Q: What does DFT (r2SCAN) give for monoclinic Mn4Zr3HfSi4 [Pm, #6]?
A: The E_f is -0.76 eV atom⁻¹.

Q: What does r2SCAN+rVV10 give for tetragonal AlPd5Na2I2Cl2 [I4/mmm, #139]?
A: The E_f is -0.96 eV atom⁻¹.

Q: What does HSE06+D3 give for monoclinic B3AsP2 [Cc, #9]?
A: The E_f is -0.40 eV atom⁻¹.

Q: What does DFT (r2SCAN) give for Mn8Fe8Si15 [P1] (no spin)?
A: The E_f is -0.13 eV atom⁻¹.

Q: What does DFT (r2SCAN) give for orthorhombic Al5ZnRu3 [Fdd2, #43]?
A: The E_f is -0.63 eV atom⁻¹.

Task: estimate the r2SCAN+rVV10 result for tetragonal Ag4Tl5NaS10 [I-4, #82].
Answer: E_f -0.29 eV atom⁻¹

Task: estimate the optB86b-vdW result for CuIrTe2 [R3m].
Answer: E_f -0.04 eV atom⁻¹

Task: estimate the HSEsol result for tetragonal Zn15Cd8Mg8SiTe32 [P-4, #81].
Answer: E_f -0.62 eV atom⁻¹

Q: What does DFT (r2SCAN) give for orthorhombic SnHg2Ni3 [Fmm2, #42]?
A: The E_f is -0.01 eV atom⁻¹.

In experiments on NbGe2 (hexagonal, P6222), the formation enthalpy is -87.1 kJ/mol (298 K, derived from disproportionation temperature and thermodynamic data).
Q: What does DFT (r2SCAN) give for orthorhombic NbGe2 [Pnma, #62]?
A: The E_f is -0.26 eV atom⁻¹.

Q: What does r2SCAN+rVV10 give for triclinic Al4Tb3PrCa4Te16 [P1, #1]?
A: The E_f is -1.32 eV atom⁻¹.

Task: estimate the DFT (PBEsol) result for orthorhombic Th3Te [Pbcm, #57].
Answer: E_f -0.41 eV atom⁻¹

Q: What does r2SCANh give for triclinic Ag3AuIn2S6O24 [P-1, #2]?
A: The E_f is -1.27 eV atom⁻¹.

Task: estimate the r2SCAN+rVV10 result for hexagonal Zr4TlTe5 [P-6m2, #187].
Answer: E_f -0.96 eV atom⁻¹

Task: estimate the r2SCAN+rVV10 result for Ba4MnCu4Al [P21/m].
Answer: E_f -0.05 eV atom⁻¹

Q: What does r2SCAN+U give for rhombohedral CrMn2SbO6 [R32, #155]?
A: The E_f is -1.94 eV atom⁻¹.